A C atom (bonded to 1 F at 1.39 Å and 3 C at 1.55 to 1.64 Å; bonded to the added F; 1.0 Å into the 4H-SiC from the interface at the Si face (0001) of 4H-SiC) at a regular C-C bond with added 2 F (charge 0; 0.4 Å into the 4H-SiC from the interface at the Si face (0001) of 4H-SiC) in a stack of SiO$_{2}$/4H-SiC (polar faces, model 4) was studied in HSE06 (remark: one small model of the interface; a bond of the stack has broken; the named bond stays whole, and another breaks), where its intrinsic-atomic-orbital (IAO) charge of C (ground state) equals 0.36 e.